Computed values

[DD-PBE0 on HSE06 geometries] wurtzite gallium nitride, In–Ca defect pair (In_Ga–Ca_Ga), charge 0, spin 1/2, about C1 symmetry, nucleus: Ga with 4 N at 1.93 to 1.95 Å, 4.66 Å from the atom with the most spin: ⁶⁹Ga nuclear quadrupole coupling eQV_zz/h = -5.43 MHz, net spin within the atom's Voronoi cell = 0.004 electrons